Simulation summary

| Compound | Space group | Case | Theory | Remark | Result |
|---|---|---|---|---|---|
| Hf₄IrRh₃As₄ | P4̄3m | - | DFT-HSE06 | - | theoretical E_g 0.91 eV |
| NiAu7 | Fm-3m | neutral Au vacancy (next to 12 Au), 32-atom cell, Ni-rich | MACE-MPA-0 (machine-learned potential) | - | E_form 0.38 eV |
| SrAgAl₂Si | Imm2 | (100) face, 4.2 Å film | DFT-HSE06 | doubtful: it includes the strain energy of another functional's geometry | E_surf 0.97 J/m^2 |
| Ca₆AuZn₅ | C2/m | - | DFT-r2SCAN | - | near-Fermi-level density of states (DOS, window half-width ≈ 0.4 eV) 0.630 states/eV per atom |
| BeZn₈Te₉ | Cm | middle pair | PET-MAD-S 1.6+D3(BJ) (machine-learned potential) | - | energy change ΔE on forming the pair from isolated defects -0.040 eV |
| SrLaSi₄ | I4̄m2 | (100) face, 4.4 Å film | DFT-HSE06 | - | near-Fermi-level density of states (DOS, window half-width ≈ 0.2 eV) 0.514 states/eV per atom |
| KTlI2 | R-3m | (11-20) surface, 9.8 Å film | DFT-PBEsol | - | E_surf 0.16 J/m^2 |
| PdGa₄Al | I4/mcm | - | DFT-HSE06 | doubtful | near-Fermi-level density of states (DOS, window half-width ≈ 0.4 eV) 0.210 states/eV per atom |
| MnRh6Pt | Pmmm | neutral Pt-on-Rh antisite (site 2 of 3), 32-atom cell, from the pure elements | r²SCAN+rVV10 | doubtful: it includes the strain energy of another functional's geometry | E_form -0.24 eV |
| Sc2FeCo3 | P63/mmc | (10-10) surface, 8.4 Å film | DFT-PBEsol | - | mean NN distance 2.463 angstrom; height difference between the highest and lowest nuclei in the film 7.117 angstrom; shortest nearest-neighbor distance 2.319 angstrom |
| Sc₃Zn₂In | P4/mmm | - | PET-OMat-S (machine-learned potential) | - | lowest zone-center optical phonon frequency (negative if imaginary) 85.48 cm^-1 |
| Zn2Ga | I4/mmm | - | DFT-PBEsol | - | near-Fermi-level density of states (DOS, window half-width ≈ 0.4 eV) 0.272 states/eV per atom |